Calculated properties

Calculations on Fe<sub>2</sub>Pd<sub>6</sub>Cu (space group Fmmm) with r2SCAN meta-GGA yield a logarithmic volume derivative of the magnetic moment of 0.15 and a bulk modulus under hydrostatic loading of 175 GPa.

Calculations on Ti<sub>12</sub>Nb<sub>6</sub>Ir (space group R-3) with r2SCAN meta-GGA yield a volume-normalized absorption cross section of a small nanosphere in water (400–700 nm) of 11 μm²/μm³ and a volume-normalized absorption cross section of a small nanosphere in water (700–1350 nm) of 3.1 μm²/μm³.